{"formula": "Mo3S5Te", "case": "neutral point defect V_{Mo} (next to 5 S and 1 Te) in a sheet, 27-atom cell, from the pure elements", "xc": "hybrid DFT (HSE06)", "remark": "doubtful: it includes the strain energy of another functional's geometry", "defect formation energy [eV]": 7.21}
{"formula": "MgNbPd6", "sg": "P4/mmm, tetragonal", "case": "point defect Mo_{Nb}, 1 in 4", "xc": "DFT (r2SCAN)", "remark": "doubtful", "density of states within about 0.4 eV of the Fermi level [states/eV per atom]": 0.461}
{"formula": "Hf6PdAs2", "sg": "P31m", "case": "Y substituting for Hf (4-fold site), 1 in 18", "xc": "hybrid DFT (HSE06)", "density of states within about 0.4 eV of the Fermi level [states/eV per atom]": 0.438}
{"formula": "As2Se3", "sg": "C2/m, monoclinic", "case": "point defect Ru_{As} (6-fold site), 1 in 12", "xc": "hybrid DFT (HSE06)", "remark": "doubtful: it includes the strain energy of another functional's geometry", "substitution energy [eV]": -0.90}
{"formula": "K2ThSnSe4", "sg": "P2/m, monoclinic", "case": "neutral point defect H_{i}, 32-atom cell", "xc": "DFT-PBEsol", "remark": "doubtful: the moment doesn't fit the electron count, so bands are partly filled on this k-mesh", "net spin moment of the cell [μB]": 0.500, "largest spin moment on one atom [μB]": 0.116}
{"formula": "MgHf12Al3", "sg": "P4/mmm, tetragonal", "case": "neutral point defect Hf_{i}, 32-atom cell", "xc": "r2SCAN+SOC", "density of states within about 0.4 eV of the Fermi level [states/eV per atom]": 0.848}
{"formula": "Ta4CN", "sg": "C2/m, monoclinic", "xc": "DFT-PBEsol", "density of states within about 0.4 eV of the Fermi level [states/eV per atom]": 0.358}
{"formula": "Fe2P2O7", "sg": "P2_1/c, monoclinic", "xc": "GAM", "largest spin moment on one atom [μB]": 3.649}